First-principles data

Calculations on tetragonal In2MgSe4 [P-42m] with LDA yield a computed smallest direct gap of 0.923 eV. Calculations on monoclinic Ag2S2Zn [P21/c] with HSE06 yield a computed smallest direct gap of 1.684 eV. With revTPSS, we obtain for monoclinic HfO8Si3 [C2/m] a computed smallest direct gap of 3.580 eV. With r²SCAN, we obtain for CdPbSSe [R3m] a computed smallest direct gap of 1.607 eV.